Simulation summary

When FeI₂Br in No. 44 is calculated with r2SCAN+U+rVV10, the distance between the nearest iron and bromine atoms is 2.31 Å and the distance between the nearest iron and iodine atoms is 2.75 Å.